DFT results

Q: What does HSE06 give for ordered In0.5Al0.5I2 (space group I-4)?
A: The theoretical minimum direct energy gap is 3.90 eV.